| formula | symmetry | theory | remark | bulk modulus [GPa] |
|---|---|---|---|---|
| Cd4HgSSe4 | R3m | PET-OMat-S (machine-learned potential) | - | 45 |
| Ca3Cu2O5 | Immm | DFT (PBEsol) | - | 127 |
| La4BiAsSb2 | P2/m | DFT (PBEsol) | - | 59 |
| Cd2Hg2SeTe3 | R3m | DFT (PBEsol) | - | 44 |
| CdHg2In3Sb3S3 | Cm | PET-OMAD-S+D3(BJ) (machine-learned potential) | - | 49 |
| W3Mo3Al2 | P-4m2 | EAM (force field) | doubtful: it relaxed to a cell whose proportions differ from the given one's by over 8% | 219 |
| ScAsSe | I4/mmm | DFT (PBEsol) | - | 92 |
| MgIn2SnN4 | I-42m | hybrid DFT (HSE06) | - | 140 |
| BaSr3Ga4In4 | Pm | PET-OMat-S (machine-learned potential) | - | 34 |
| ScInSe3 | P21/m | DFT (r2SCAN) | - | 29 |
| Cd3Cu | Pmm2 | hybrid DFT (HSE06) | - | 67 |
| LaPd4Al3 | R-3m | DFT (PBEsol) | - | 117 |
| Sr2CdPbTe4 | P2/m | PET-OMAD-S (machine-learned potential) | - | 39 |
| GaBNAs | P-6m2 | SevenNet-0+D3(BJ) (machine-learned potential) | doubtful: it relaxed to a cell whose proportions differ from the given one's by over 8% | 77 |
| YCd2BiO6 | R3 | HISS | - | 161 |
| CuAlSTe | I212121 | PET-OMAD-S (machine-learned potential) | - | 68 |